## SnNi₂Ti₂ in P4/mbm
r2SCAN results
lightness (L*): 80
a*: 3
CIELAB b*: 1
chroma C*: 3

## AlCu₃ in I4/mmm
r2SCAN results
lightness (L*): 78
a*: 30
CIELAB b*: 3
chroma C*: 30

## ordered Y₂SbTe₀.₅Se₀.₅ in P2/m
r2SCAN+rVV10 results
lightness (L*): 61
a*: -4
CIELAB b*: -5
chroma C*: 6

## YTaIr in Imma
r2SCAN results
lightness (L*): 78
a*: -1
CIELAB b*: 1
chroma C*: 1